{"formula": "zinc-blende GaP", "sg": "F-43m", "case": "Mg on Ga's site next to Mg on Ga's site, charge -1, spin 1/2, about C2v symmetry, nucleus: P with 3 Ga at 2.33 to 2.35 Å and 1 Mg at 2.48 Å, 3.89 Å from the atom with the most spin, mean of 2 alike", "xc": "HSE06", "remark": "probably depends on the cell's size; the isotropic part lacks core polarization", "isotropic ³¹P hyperfine coupling constant [MHz]": 45.6, "dipolar ³¹P hyperfine coupling T (A∥ = A_iso + 2T) [MHz]": 37.2}